Simulation summary

formula & symmetry & system & theory & remark & result \\
\hline
rhombohedral BiFeO$_{3}$ & - & Te on the Fe site (TeFe), substitution level 1/8 & PBEsol & doubtful: the moment doesn't fit the electron count, so bands are partly filled on this k-mesh & cell spin magnetic moment 4.312 μ_B; maximum site-projected spin moment 3.550 μ_B \\
BGaNP (11$\bar{2}$0) surface & P3m1, trigonal & t$_{film}$ = 6.4 Å & PBEsol & - & electron affinity 3.84 eV \\
Au$_{4}$Si$_{3}$Sr$_{2}$Zn & P$\bar{4}$m2, tetragonal & neutral Si on the Au site (SiAu) (site 1 of 3), 30-atom simulation cell, with respect to the elemental phases & LDA & doubtful: it includes the strain energy of another functional's geometry & formation energy 0.71 eV \\
Sn3SiO8 & P-4m2 & - & LAK & - & conduction-band effective mass 0.41 m_0 \\
GaN$_{2}$PZr$_{4}$ & P$\bar{6}$m2, hexagonal & - & HSE06 & doubtful: it includes the strain energy of another functional's geometry & formation energy -1.43 eV atom⁻¹ \\
NaCdAs & F-43m & - & r²SCAN & - & cell parameter a 6.551 angstrom; density 4.970 g/cm^3; nearest-neighbor distance averaged over all atoms 2.837 angstrom; shortest interatomic contact 2.837 angstrom \\
LN-type O$_{3}$SnZn & - & W on the Zn site (WZn), substitution level 1/8 & r2SCAN+D3(BJ) & doubtful: the moment doesn't fit the electron count, so bands are partly filled on this k-mesh & cell spin magnetic moment 3.016 μ_B; maximum site-projected spin moment 1.612 μ_B \\
O$_{3}$PbZr (010) surface & P2$_{1}$/c, monoclinic & t$_{film}$ = 11.1 Å & r2SCAN+rVV10 & - & valence band maximum below the vacuum level 5.19 eV \\
Br$_{3}$Cs & R$\bar{3}$m, rhombohedral & Se on the Br site (SeBr) (2-fold site), substitution level 1/24 & AM05 & - & theoretical largest energy gap near the Fermi level 1.086 eV; theoretical HOMO-LUMO energy gap ΔE$_{HL}$ 0.000 eV \\
HfMo2O8 & P-3m1 & sheet, 2 layers & LDA & - & electron affinity 5.75 eV \\
CaSeTeY (11$\bar{2}$0) surface & R3m, rhombohedral & t$_{film}$ = 4.2 Å & MVS & - & work function φ 2.50 eV \\
δ-MoN & P6$_{3}$mc, hexagonal & Sc on the Mo site (ScMo) (site 1 of 2), substitution level 1/16 & HSE06 & doubtful: a reported test of magnetic order or of stability may not show what is said of it & substitution energy E$_{sub}$ -2.05 eV \\
Pt2Ag3 & P42/m & - & PBEsol & - & volume 15.9 Å3/atom \\
ordered Ga$_{0.2}$Al$_{0.8}$As & I$\bar{4}$m2, tetragonal & - & LDA & doubtful: the result may owe much to the strain of another method's geometry & theoretical smallest direct gap 1.295 eV \\
BiCuO$_{3}$ (100) surface & Pnma, orthorhombic & t$_{film}$ = 9.9 Å & vdW-DF-cx & doubtful: it includes the strain energy of another functional's geometry & γ$_{surf}$ 0.78 J m-2 \\
r-Al$_{2}$Ti & - & - & PBEsol & - & DOS near E$_{F}$ (about ±0.4 eV) 0.456 states/eV per atom \\
AuMg$_{4}$PdPt$_{2}$ & R$\bar{3}$m, rhombohedral & neutral Au vacancy defect (VAu), 32 atoms per supercell & TM & - & DOS near E$_{F}$ (about ±0.4 eV) 0.344 states/eV per atom \\
Cu$_{4}$LaPt & F$\bar{4}$3m, cubic & neutral Pt vacancy defect (VPt), 24 atoms per supercell & r²SCAN & - & DOS near E$_{F}$ (about ±0.4 eV) 0.467 states/eV per atom \\
B$_{2}$Mn$_{2}$Y & I4/mmm, tetragonal & C on the B site (CB), substitution level 1/10 & PBEsol & - & substitution energy E$_{sub}$ 0.12 eV \\
ordered KNa$_{0.5}$Li$_{1.5}$NiO$_{2}$ & C222, orthorhombic & - & HISS & - & maximum site-projected spin moment 0.912 μ_B \\
AlFe$_{3}$Y$_{2}$ & P6$_{3}$/mmc, hexagonal & neutral H in an interstitial position (H$_\text{i}$), 36-atom simulation cell, with respect to the elemental phases & HSE06 & doubtful: it includes the strain energy of another functional's geometry & formation energy -0.51 eV \\
RuSc$_{2}$Sn & - & slab cut parallel to the (110) plane, ~9 Å thick, indexed on the ordered crystal's axes & r2SCAN-L & - & work function φ 3.91 eV \\
NbSi$_{4}$Ti & C2/m, monoclinic & neutral Si vacancy defect (VSi) (next to 1 Nb, 4 Si and 3 Ti), 36 atoms per supercell & r²SCAN & - & mean outward relaxation of the nearest neighbours around the defect -0.011 angstrom; maximum displacement of a host atom from its unrelaxed position 0.143 angstrom \\
CdMg$_{3}$S$_{6}$Zn$_{2}$ & Cm, monoclinic & neutral Mg vacancy defect (VMg) (site 2 of 3), 36-atom simulation cell, with respect to the elemental phases & MACE-MPA-0 (machine-learned potential) & - & formation energy 4.88 eV \\
Au$_{6}$HfMg$_{5}$ (100) surface & C2/m, monoclinic & t$_{film}$ = 13.9 Å & LDA & - & work function φ 4.34 eV \\
BeP$_{2}$ & P4$_{1}$2$_{1}$2, tetragonal & Li on the Be site (LiBe), substitution level 1/16 & HSE06 & doubtful & cell spin magnetic moment 0.000 μ_B; maximum site-projected spin moment 0.000 μ_B \\
BaLaSi$_{2}$ & Cmcm, orthorhombic & - & r²SCAN & - & volume 29.2 Å3/atom \\
AlCa$_{4}$Ga$_{2}$ & R$\bar{3}$m, rhombohedral & - & PBEsol+D3(BJ) & - & DOS near E$_{F}$ (about ±0.4 eV) 0.641 states/eV per atom \\
CLaO (010) surface & C2/m, monoclinic & t$_{film}$ = 4.0 Å & HSE06+D3(BJ) & - & electron affinity 1.08 eV \\
F$_{6}$SrTe & C2/m, monoclinic & - & DD-r2SCANH & - & theoretical electronic band gap 8.36 eV \\
Ni$_{3}$PdSn$_{4}$Sr$_{2}$ & P$\bar{4}$m2, tetragonal & neutral Sn vacancy defect (VSn) (site 2 of 3), 30-atom simulation cell, with respect to the elemental phases & HSE06 & doubtful: it includes the strain energy of another functional's geometry & formation energy 2.24 eV \\
MgZrZn2 & Fm-3m & (110) surface, 16.1 Å film & HSE06 & doubtful: it includes the strain energy of another functional's geometry & γ$_{surf}$ 1.22 J m-2 \\